Simulation summary

When Cu2ZnSiSTe3 (Cm) is calculated with DFT (r2SCAN), the lattice constant a is 8.149 Å, the b lattice parameter is 8.242 Å and the cell length c is 7.005 Å.
We ran hybrid DFT (HSE06) on a neutral Se antisite on the Ag site (Se<sub>Ag</sub>) in Ag<sub>2</sub>V<sub>3</sub>S<sub>6</sub>Se (#157) (36-atom supercell) (remark: doubtful: the cells may differ in a second way, such as a distortion that only some of them made, so their differences needn't come from the stated change) and found that its electronic DOS in a window of about ±0.4 eV centered on the Fermi energy is 0.379 states/eV per atom.
We ran DFT (PBEsol) on the (001) surface of VOF (#92) (9.1-Å-thick slab) and found that its electron work function is 3.44 eV.
We ran HISS on the (100) surface of In<sub>3</sub>Al<sub>2</sub>AsSb<sub>4</sub> (#5) (19.8-Å-thick slab) and found that its conduction band minimum below the vacuum level is 3.81 eV.
We ran SOGGA on the (11-20) surface of WTi2VC4 (R3m) (6.0 Å film) and found that its electronic DOS in a window of about ±0.2 eV centered on the Fermi energy is 0.495 states/eV per atom.
We ran DFT (r2SCAN) on a neutral Au-site vacancy (V<sub>Au</sub>) in rubidium gold silicide (RbAu<sub>3</sub>Si) (#146) (35-atom supercell) and found that its mean outward NN displacement Δr around the defect is 0.218 Å and its largest host-atom relaxation distance is 0.713 Å.
When a neutral S-site vacancy (V<sub>S</sub>) in Pd<sub>3</sub>Sb<sub>2</sub>S<sub>2</sub> (#199) (28-atom supercell) is calculated with DFT (r2SCAN), the mean outward NN displacement Δr around the defect is -0.039 Å.
When a neutral Cl-site vacancy (V<sub>Cl</sub>) in rubidium cadmium indium chloride (RbCdInCl<sub>6</sub>) (#149) (27-atom supercell) is calculated with DFT (r2SCAN), the net spin magnetization integrated over the cell is 1 μ_B and the highest spin moment of any atom is 0.307 μ_B.
When the (010) surface of Ga2AsSb (Pmn21) (16.7 Å film) is calculated with DFT (r2SCAN), the specific surface energy is 0.55 J/m^2.
When the (110) surface of LuZn<sub>2</sub> intermetallic (#74) (9.1-Å-thick slab) is calculated with DFT (r2SCAN), the electron work function is 3.52 eV.
When a substitutional Ag impurity at the Pd site (Ag<sub>Pd</sub>) in radium palladium oxide (RaPdO<sub>3</sub>) (#186) (sublattice concentration 1/6) is calculated with DFT (r2SCAN), the net spin magnetization integrated over the cell is 1 μ_B and the highest spin moment of any atom is 0.338 μ_B.
When Zr3Rh2PdIn3 (P-62m) is calculated with MS-PBEl, the atomic volume is 19.0 A^3/atom.
We ran N12 on RhNiAl intermetallic (#69) (remark: doubtful: it relaxed to a cell whose proportions differ from the given one's by over 8%) and found that its atomic volume is 14.2 A^3/atom.
When a substitutional Sb impurity at the Cr site (Sb<sub>Cr</sub>) in L12 CrPt<sub>3</sub> (#221) (sublattice concentration 1/8) is calculated with r2SCAN+rVV10 (remark: doubtful), the net spin magnetization integrated over the cell is 22.26 μ_B.
When a (11-20) surface slab of Zr<sub>2</sub>Zn<sub>2</sub>GaAl intermetallic (~8 Å thick) is calculated with MS0, the electron work function is 4.40 eV.
When a neutral In antisite on the Sn site (In<sub>Sn</sub>) in Y<sub>2</sub>In<sub>5</sub>Sn intermetallic (#55) (32-atom supercell) is calculated with DFT (PBEsol), the electronic DOS in a window of about ±0.4 eV centered on the Fermi energy is 0.410 states/eV per atom.
We ran r2SCAN+rVV10 on W substituting for Cr in CrPO5 (Cc) (1 in 4) and found that its net spin magnetization integrated over the cell is 4 μ_B and its highest spin moment of any atom is 1.598 μ_B.
We ran r2SCAN+SOC on the (11-20) surface of YScSb2 (P-3m1) (12.6 Å film) and found that its electron work function is 4.22 eV.
When the (10-10) surface of MgLaZn intermetallic (#189) (12.7-Å-thick slab) is calculated with DFT (r2SCAN) (remark: doubtful), the electronic DOS in a window of about ±0.2 eV centered on the Fermi energy is 0.971 states/eV per atom.
When SnSi<sub>3</sub>C<sub>2</sub>Ge<sub>2</sub> (#156) is calculated with AM05, the electronic DOS in a window of about ±0.4 eV centered on the Fermi energy is 0.111 states/eV per atom.
When the (110) surface of YAl (Pm-3m) (12.6 Å film) is calculated with MACE-MPA-0 (machine-learned potential), the specific surface energy is 1.15 J/m^2.
When Te substituting for S (next to 2 La and 4 Y) in La3Y5S8 (R-3m) (1 in 16) is calculated with DFT (r2SCAN), the electronic DOS in a window of about ±0.4 eV centered on the Fermi energy is 0.463 states/eV per atom.
We ran rev-vdW-DF2 on the (110) surface of Ta5W4Ru (P4/mmm) (4.5 Å film) and found that its electron work function is 4.88 eV.
We ran DFT-LDA on a neutral Mn-on-Ga antisite in MoMnGaN (P-3m1) (32-atom cell, from the pure elements) (remark: doubtful: it includes the strain energy of another functional's geometry) and found that its defect formation enthalpy ΔH<sub>f</sub> is 0.88 eV.